DFT results

Calculations on Hf(NMe2)4 adsorbed on bare monoclinic ZrO2(001) (coverage 0.93 per nm², intact) with r²SCAN+rVV10 (remark: partly dissociated, with a bond stretched by over 18%; the clean slab may have lower forms) yield a closest bonding distance of adsorbate N to surface Zr of 2.17 Å, a closest bonding distance of adsorbate Hf to surface O of 2.16 Å, a largest change in Hf-N bond length on adsorption of 0.372 Å and a largest change in C-N bond length on adsorption of 0.041 Å.